DFT results

crystal; system; functional; remark; electron injection barrier at the electrode from which the polarization points away [eV]; EC − EF at the interface that the polarisation points towards [eV]; Schottky barrier for holes ΦBp (P away from the contact) [eV]; hole Schottky barrier height with polarization pointing toward the interface [eV]
a shorted capacitor of polar (Pca21) Hf0.5Zr0.5O2 (001) between RuAl(110) electrodes; 8 cation planes thick, ordered alloy, CsCl-type RuAl strained to fit the film, abrupt single-domain model, polarization counted from cubic fluorite, with 1/2 O removed and 1/2 N added for each outermost cation at its top interface, polarized toward the top interface; HSE06 band edges on the r2SCAN+rVV10 line-up; this method missed its lab check; 2.05; 2.08; 3.72; 3.69
MFM capacitor at V = 0 (film: Pca21 HfO2 (001), both electrodes: Mo (110)); 8 cation planes thick, bcc Mo strained to fit the film, abrupt single-domain model, polarization counted from cubic fluorite, with 1/2 O added and 1/2 H added for each outermost cation at its top interface, polarized away from the top interface; RPBE on r2SCAN+rVV10 geometries; the same calculation in HSE06 missed its lab check; 1.79; 2.20; 2.79; 2.37